With PBE+D3(BJ), we obtain for SnSi5C6 (space group P31m) a hole conductivity effective mass (directional harmonic mean) of 0.681 m0.